Simulation summary

Compound; Symmetry; Case; Theory; Remark; Interstitial I–vacancy binding energy without zero-point correction (positive = attractive) [eV]; E_bind(I_i–vacancy) incl. ZPE (attraction positive) [eV]
TaN; P-62m, hexagonal; one I atom captured by the N monovacancy, I next to 5 Ta and 6 N; r2SCAN; "not checked against measurements; the small cell strains the interstitial, raising its energy; the small cell strains the trapped impurity, raising its energy"; 3.56; 3.56